Simulation summary

ThB4 (P4/mbm) was studied in DFT-r2SCAN, where its magnetization M equals 0.00 μB/atom.